According to r2SCAN molecular dynamics, the recoil ejection of Zn from the surface of bare zinc-blende ZnS(110) (one trajectory with 7.413 eV imparted along the outward normal to Zn lying 0.56 Å below the uppermost atom and held to the surface by 3 Zn-S bonds, 1.22 nm² surface cell at 0 K) has a force pulling the Zn back (at 12.76 fs) of 1.55 eV/Å, a force pulling the Zn back (at 23.02 fs) of 2.15 eV/Å, a force pulling the Zn back (at 36.45 fs) of 2.71 eV/Å, a force pulling the Zn back (at 49.23 fs) of 2.84 eV/Å, a force pulling the Zn back (at 67.81 fs) of 2.71 eV/Å and a force pulling the Zn back (at 91.54 fs) of 1.50 eV/Å.